Computed values

crystal; symmetry; case; theory; remark; result
cubic AgCu4Zr; F-43m; neutral Ag vacancy defect, Ag-rich; r²SCAN; ends as Cu on Ag's site beside a vacancy of Cu; "E_f (unrelaxed) 2.04 eV; variation of the total magnetic moment 0.0 μ_B"
monoclinic InRbP2O7; P21/c; (001) surface, top layer half a plane of O, then O; r²SCAN; -; shift of the outer O atoms toward the vacuum, relative to the slab midplane 0.06 angstrom
Y0.967Ni0.033N; Fm-3m; disordered solid solution; r²SCAN; -; mean atomic volume 14.5 Å^3/atom
MoS2; -; interstitial Si (Si_i) diffusion, bulk 2H, q=0; HSE06; this method missed its lab check; (0 0 1) in-plane migration barrier 0.63 eV
hexagonal Ni2SbSe2; P63/mmc; -; r2SCAN+rVV10; -; "exfoliation energy normalised by in-plane area 33.0 meV Å⁻²; per-atom exfoliation energy 80 meV atom⁻¹; monolayer DOS at E_F 0.38 per eV per atom; monolayer work function 5.58 eV; layer thickness between outermost atomic planes 4.90 angstrom"
hexagonal La2O3; P-3m1; Sr-on-La substitution neighboring a H interstitial defect; HSE06; -; "metastable acceptor ionization energy (0/1−) 5.20 eV; metastable E_CBM - E(0/1−) 0.10 eV; metastable E(1−/2−) - E_VBM 1.83 eV; metastable E_CBM - E(1−/2−) 3.48 eV"
monoclinic SrB2S4; P21/c; H interstitial defect; HSE06; -; "E(1+/1−) - E_VBM 1.45 eV; E_CBM - E(1+/1−) 2.37 eV"
tetragonal B2CS; I-42d; Al-on-C substitution; r2SCAN with HSE06 band edges; -; "no. of unpaired electrons for defect charge +2 3; no. of unpaired electrons for defect charge +1 2; no. of unpaired electrons for defect charge 0 1; no. of unpaired electrons for defect charge -1 0.00"
tetragonal ZnBaPF; P4/nmm; Ni-on-Zn substitution, in the growth that favours it most; r2SCAN with HSE06 band edges; -; formation energy (E_F = E_g/2) 0.89 eV
cubic diamond (C); -; substitutional Be impurity neighboring a substitutional O impurity; HSE06; shallow levels aren't counted; "maximum stable defect charge q 1 e; q_min (most negative stable charge) -2 e"
trigonal Zn2CaSb2; P-3m1; (0001) surface, top layer Zn, then Sb, from the bulk band edges; HSE06; -; CBM depth below vacuum 3.89 eV
monoclinic BaBiO3; C2/m; N on O's site, site 8j at 0.04 0.26 0.3, in the growth that favours it most; r2SCAN with HSE06 band edges; further charges may be stable; defect formation energy of the +1 charge state for E_F at the valence band edge 3.42 eV
rhombohedral SnMnO3; R3c; -; r2SCAN+U; -; "computed direct band gap 1.30 eV; computed E_g (with SOC) 1.19 eV"
BaAuP; P63/mmc; -; r2SCAN+rVV10; -; "NN Au–P separation 2.55 angstrom; NN Ba–Au separation 3.40 angstrom"
KAu(IO3)4; C2; K vacancy, in equilibrium with the phases into which the crystal would decompose; r2SCAN with HSE06 band edges; further charges may be stable; formation energy (E_F = E_g/2) 0.73 eV
orthorhombic ZrSi2; Cmcm; arsenic dissolved at low concentration; r²SCAN; "it replaces Si; with a chemical potential of -0.01 eV for the replaced atom"; solution energy relative to the elemental solute 0.04 eV
monoclinic Ca5SeS4; C2/m; N-on-Se substitution; r2SCAN with HSE06 band edges; -; spectral width of the emission at room temperature (e⁻ capture, initial q = 0) 0.52 eV
trigonal TiK2F6; P-3m1; (10-10) surface, top layer K, then F; r²SCAN; -; surface energy per unit area 0.25 J m⁻²
monoclinic RbBSe3; P21/c; F-on-Se substitution, site 4e at 0.04 0.69 0.86; r2SCAN+rVV10 with HSE06 band edges; -; "no. of unpaired electrons for defect charge +1 0.00; no. of unpaired electrons for defect charge 0 1; no. of unpaired electrons for defect charge -1 0.00"
rhombohedral GaIn3O6; R-3; F-on-O substitution, site 18f at 0.02 0.2 0.4; HSE06; -; "E(1+/0) - E_VBM 2.97 eV; donor ionization energy (1+/0) 0.02 eV"
orthorhombic Y2S3; Pnma; Ca-on-Y substitution, site 4c at 0.19 0.25 0.5, in the growth that favours it most; r2SCAN with HSE06 band edges; further charges may be stable; defect formation energy of the -1 charge state for E_F at the valence band edge 1.47 eV
Sr6AgN; C2/m; -; r2SCAN+rVV10; -; "layer thickness between outermost atomic planes 3.75 angstrom; d_interlayer (bulk) 6.14 angstrom; d_min (interlayer, atom to atom) 4.30 angstrom"
beta-TaON; P21/c; C on O's site; HSE06; further charges may be stable; "E(4+/2+) - E_VBM 1.29 eV; E_CBM - E(4+/2+) 1.86 eV; E(2+/2−) - E_VBM 2.17 eV; E_CBM - E(2+/2−) 0.98 eV"
cubic HgMg3Se4; P-43m; N-on-Se substitution, in the growth that favours it most; r2SCAN+rVV10 with HSE06 band edges; further charges may be stable; formation energy (E_F = E_g/2) 3.28 eV